DFT results

Within HSE06, rhombohedral MgSc2HfO6 in R-3, no. 148 is found to have an atomic volume of 12.1 Å³ per atom.

Within rMS-RPBEl, Rh4Ni in R-3m (remark: doubtful: it includes the strain energy of another functional's geometry) is found to have a formation energy of 0.03 eV atom⁻¹.